First-principles data

a shorted capacitor of wurtzite Al0.75Y0.25N (0001) between Si-ended NiSi2(111) electrodes (8 cation planes thick, ordered alloy with zigzag chains of the rarer cation, fluorite-type NiSi2 strained to fit the film, abrupt single-domain model, at the interface that the polarization points toward) was studied in r2SCAN+rVV10 (remark: not checked against measurements), where its Al(film)–Ni(electrode) contacts per unit interface area equals 5.4 per nm², its minimum Al(film)–Ni(electrode) interatomic distance d_min equals 2.73 Å, its average Al(film)–Ni(electrode) contact distance equals 2.80 Å, its Y(film)–Si(electrode) contacts per unit interface area equals 5.4 per nm², its minimum Y(film)–Si(electrode) interatomic distance d_min equals 2.84 Å and its average Y(film)–Si(electrode) contact distance equals 2.90 Å.
Within r2SCAN+rVV10, the Ni(111)/wz-AlN(0001)/Ni(111) heterostructure under short-circuit conditions (8 cation planes thick, fcc Ni strained to fit the film, abrupt single-domain model, at the interface that the polarization points toward) (remark: not checked against measurements) is found to have an Al(film)–Ni(electrode) contacts per unit interface area of 36.0 per nm², a minimum Al(film)–Ni(electrode) interatomic distance d_min of 2.46 Å and an average Al(film)–Ni(electrode) contact distance of 2.71 Å.